Computed values

When holes in In4P6N12S (space group Cm) is calculated with r2SCAN + SOC (remark: The undoped crystal's own electrons and holes change the coefficient by 10 μV/K or more up to 10¹⁹ per cm³ at 900 K, and the second set's often at heavier doping and lower temperature too. Those values hang on the gap, and on giving electrons and holes the same relaxation time. r2SCAN usually makes a gap too narrow. HSE06 gives these bands a gap of 1.52 eV), the Seebeck coefficient at 900 K (doping 1e+18 per cm³) is 216 μV/K, the Seebeck coefficient at 900 K (doping 1e+19 per cm³) is 511 μV/K, the Seebeck coefficient at 900 K (doping 1e+20 per cm³) is 331 μV/K and the Seebeck coefficient at 900 K (doping 1e+21 per cm³) is 128 μV/K.
We ran HSE06 + SOC on hole transport in skutterudite RhSb3 and found that its Seebeck coefficient at 900 K (doping 1e+18 per cm³) is 67 μV/K and its Seebeck coefficient at 900 K (doping 1e+19 per cm³) is 96 μV/K.
We ran HSE06 + SOC on mobile electrons in ZnMgTe2 (space group I-42d, No. 122) and found that its Seebeck coefficient at 900 K (doping 1e+18 per cm³) is -424 μV/K, its Seebeck coefficient at 900 K (doping 1e+19 per cm³) is -240 μV/K and its Seebeck coefficient at 900 K (doping 1e+20 per cm³) is -149 μV/K.
We ran HSE06 + SOC on mobile electrons in Al2BaO4 (space group Ama2, No. 40) and found that its Seebeck coefficient at 900 K (doping 1e+18 per cm³) is -535 μV/K, its Seebeck coefficient at 900 K (doping 1e+19 per cm³) is -339 μV/K and its Seebeck coefficient at 900 K (doping 1e+20 per cm³) is -157 μV/K.
We ran HSE06 + SOC on hole transport in AuYBaSe3 (space group Cmcm, No. 63) and found that its Seebeck coefficient at 900 K (doping 1e+18 per cm³) is 610 μV/K, its Seebeck coefficient at 900 K (doping 1e+19 per cm³) is 414 μV/K, its Seebeck coefficient at 900 K (doping 1e+20 per cm³) is 232 μV/K and its Seebeck coefficient at 900 K (doping 1e+21 per cm³) is 96 μV/K.
When mobile electrons in CuSrSbOSe2 (space group P2_1/m, No. 11) is calculated with HSE06 + SOC, the Seebeck coefficient at 900 K (doping 1e+18 per cm³) is -641 μV/K, the Seebeck coefficient at 900 K (doping 1e+19 per cm³) is -443 μV/K, the Seebeck coefficient at 900 K (doping 1e+20 per cm³) is -247 μV/K and the Seebeck coefficient at 900 K (doping 1e+21 per cm³) is -79 μV/K.
We ran r2SCAN + SOC on hole transport in Sn2Zn2As3N (space group C2, No. 5) (remark: The undoped crystal's own electrons and holes change the coefficient by 10 μV/K or more up to 10¹⁹ per cm³ at 300 K, up to 10²⁰ at 600 K and up to 10²⁰ at 900 K, and the second set's often at heavier doping and lower temperature too. Those values, of which some even have their sign reversed, hang on the gap, and on giving electrons and holes the same relaxation time. r2SCAN usually makes a gap too narrow. HSE06 gives these bands a gap of 0.27 eV) and found that its Seebeck coefficient at 900 K (doping 1e+18 per cm³) is -44 μV/K, its Seebeck coefficient at 900 K (doping 1e+19 per cm³) is 3 μV/K, its Seebeck coefficient at 900 K (doping 1e+20 per cm³) is 208 μV/K and its Seebeck coefficient at 900 K (doping 1e+21 per cm³) is 135 μV/K.
We ran r2SCAN + SOC on electrons in CdBr2 (space group P63mc) and found that its Seebeck coefficient at 900 K (doping 1e+18 per cm³) is -482 μV/K, its Seebeck coefficient at 900 K (doping 1e+19 per cm³) is -287 μV/K and its Seebeck coefficient at 900 K (doping 1e+20 per cm³) is -120 μV/K.
We ran r2SCAN + SOC on hole transport in HoTlSe2 (space group R-3m, No. 166) and found that its Seebeck coefficient at 900 K (doping 1e+18 per cm³) is 488 μV/K, its Seebeck coefficient at 900 K (doping 1e+19 per cm³) is 294 μV/K and its Seebeck coefficient at 900 K (doping 1e+20 per cm³) is 127 μV/K.
When hole transport in RhBiO3 (space group Pnma, No. 62) is calculated with HSE06 + SOC, the Seebeck coefficient at 900 K (doping 1e+18 per cm³) is 793 μV/K, the Seebeck coefficient at 900 K (doping 1e+19 per cm³) is 596 μV/K, the Seebeck coefficient at 900 K (doping 1e+20 per cm³) is 397 μV/K and the Seebeck coefficient at 900 K (doping 1e+21 per cm³) is 201 μV/K.
When mobile electrons in ZrZnSr2S5 (space group Cmc2_1, No. 36) is calculated with r2SCAN + SOC, the Seebeck coefficient at 900 K (doping 1e+18 per cm³) is -622 μV/K, the Seebeck coefficient at 900 K (doping 1e+19 per cm³) is -430 μV/K, the Seebeck coefficient at 900 K (doping 1e+20 per cm³) is -234 μV/K and the Seebeck coefficient at 900 K (doping 1e+21 per cm³) is -60 μV/K.
When hole transport in BiRbSiS4 (space group P2_1/c, No. 14) is calculated with HSE06 + SOC, the Seebeck coefficient at 900 K (doping 1e+18 per cm³) is 775 μV/K, the Seebeck coefficient at 900 K (doping 1e+19 per cm³) is 577 μV/K, the Seebeck coefficient at 900 K (doping 1e+20 per cm³) is 378 μV/K and the Seebeck coefficient at 900 K (doping 1e+21 per cm³) is 182 μV/K.
When electrons in CsHoS2 (space group R-3m) is calculated with r2SCAN + SOC, the Seebeck coefficient at 900 K (doping 1e+18 per cm³) is -655 μV/K, the Seebeck coefficient at 900 K (doping 1e+19 per cm³) is -457 μV/K, the Seebeck coefficient at 900 K (doping 1e+20 per cm³) is -263 μV/K and the Seebeck coefficient at 900 K (doping 1e+21 per cm³) is -100 μV/K.
We ran r2SCAN + SOC on mobile electrons in SeO2 (space group P4_2/mbc, No. 135) and found that its Seebeck coefficient at 900 K (doping 1e+18 per cm³) is -754 μV/K, its Seebeck coefficient at 900 K (doping 1e+19 per cm³) is -556 μV/K, its Seebeck coefficient at 900 K (doping 1e+20 per cm³) is -359 μV/K and its Seebeck coefficient at 900 K (doping 1e+21 per cm³) is -180 μV/K.
When mobile electrons in wurtzite-stannite ZnCu2GeS4 is calculated with HSE06 + SOC, the Seebeck coefficient at 900 K (doping 1e+18 per cm³) is -511 μV/K, the Seebeck coefficient at 900 K (doping 1e+19 per cm³) is -321 μV/K, the Seebeck coefficient at 900 K (doping 1e+20 per cm³) is -183 μV/K and the Seebeck coefficient at 900 K (doping 1e+21 per cm³) is -102 μV/K.
We ran r2SCAN + SOC on hole transport in antifluorite Li2Te (space group Fm-3m, No. 225) and found that its Seebeck coefficient at 900 K (doping 1e+18 per cm³) is 680 μV/K, its Seebeck coefficient at 900 K (doping 1e+19 per cm³) is 482 μV/K, its Seebeck coefficient at 900 K (doping 1e+20 per cm³) is 289 μV/K and its Seebeck coefficient at 900 K (doping 1e+21 per cm³) is 127 μV/K.